Computed values

Crystal	System	Theory	Remark	⁷¹Ga quadrupolar coupling constant C_Q [MHz]
a-InGaZnO (In:Ga:Zn = 2:1:1)	Ga atom (bonded to 4 O; 3.00 Å from the defect) at an O vacancy holding one H (charge -1; as H on metal; the missing O was bonded to 3 In and 1 Ga; nearest metals In at 1.8 Å, In at 2.4 Å, Ga at 2.6 Å, In at 3.5 Å and In at 3.6 Å)	HSE06 on r2SCAN geometries	such values missed their lab check; a learned potential made the glass; it may ionize in a larger cell; metals trap two of the electrons, and in HSE06 such forms are almost never as stable as charge +1; includes a lasting rearrangement of the glass	26.1